Calculated properties

rhombohedral SnMgF6 [R-3, rhombohedral] by HSE06 → calculated minimum direct energy gap 7.621 eV, Voigt–Reuss–Hill shear modulus 27.75 GPa, modulus of elasticity (Hill average) 53.63 GPa, elastic constant C11 49.18 GPa, elastic constant C12 -22.31 GPa, elastic constant C13 13.07 GPa